Calculated properties

Ni₂RhLu₃ (P4/mmm, No. 123) by hybrid DFT (HSE06) -> lowest optical-branch frequency at the BZ center (negative for an imaginary mode) 55.38 1/cm
Tl2PbI4 (C2/m) by DFT (PBEsol) -> lowest optical-branch frequency at the BZ center (negative for an imaginary mode) 21.77 1/cm, orientationally averaged electronic relative permittivity εr,∞ 6.772, isotropically averaged refractive index n(λ → ∞) 2.602
PtWTaTi (F4̄3m, No. 216) by EAM (force field) -> lowest optical-branch frequency at the BZ center (negative for an imaginary mode) 127.0 1/cm
Al₄Zn₃Ca (P4/mmm, No. 123) by PET-MAD-S 1.6 (machine-learned potential) -> lowest optical-branch frequency at the BZ center (negative for an imaginary mode) 81.58 1/cm
PbCs₂F₆ (P3̄m1, No. 164) by PET-MAD-S 1.6 (machine-learned potential) -> lowest optical-branch frequency at the BZ center (negative for an imaginary mode) 60.05 1/cm
AlCu₂BSe₄ (I4̄, No. 82), +3% uniaxial strain along [001] by DFT (PBEsol) -> lowest optical-branch frequency at the BZ center (negative for an imaginary mode) 69.06 1/cm
W₂P (I4/mcm, No. 140) by PET-OMat-S (machine-learned potential) -> lowest optical-branch frequency at the BZ center (negative for an imaginary mode) 85.21 1/cm
beta-Sn (I41/amd), +1.5% uniaxial strain along [100], other dimensions held by DFT (PBEsol) -> lowest optical-branch frequency at the BZ center (negative for an imaginary mode) 41.94 1/cm
Co₄NbSc (F4̄3m, No. 216), +2% biaxial strain in the (110) plane, other dimensions held by PET-OMat-S (machine-learned potential) -> lowest optical-branch frequency at the BZ center (negative for an imaginary mode) 99.21 1/cm
RuPbTeO₆ (P312, No. 149) by DFT (PBEsol) -> lowest optical-branch frequency at the BZ center (negative for an imaginary mode) 79.77 1/cm
CaGeF₆ (R3̄, No. 148), on the lattice of SrGeF6 by DFT (r2SCAN) -> lowest optical-branch frequency at the BZ center (negative for an imaginary mode) 85.65 1/cm, orientationally averaged electronic relative permittivity εr,∞ 1.936, isotropically averaged refractive index n(λ → ∞) 1.391, extraordinary minus ordinary refractive index 0.015
Os4Si3Ge (R3), on the lattice of V4Si3Ge by DFT (PBEsol) -> lowest optical-branch frequency at the BZ center (negative for an imaginary mode) 118.9 1/cm